{"formula": "Sc3CuO6", "sg": "P-1", "xc": "r2SCAN meta-GGA", "remark": "doubtful", "hole conductivity effective mass (directional harmonic mean) [m_0]": 1.270}
{"formula": "monoclinic Be8Se5O3", "sg": "#8", "xc": "r2SCAN meta-GGA", "hole conductivity effective mass (directional harmonic mean) [m_0]": 0.532, "median energy of optical excitations [eV]": 7.674}
{"formula": "triclinic Y4Hf3O12", "sg": "#2", "xc": "r2SCAN+rVV10", "remark": "doubtful", "hole conductivity effective mass (directional harmonic mean) [m_0]": 1.989}
{"formula": "monoclinic Hf4PtS10", "sg": "#12", "xc": "DFT-LDA", "hole conductivity effective mass (directional harmonic mean) [m_0]": 0.856}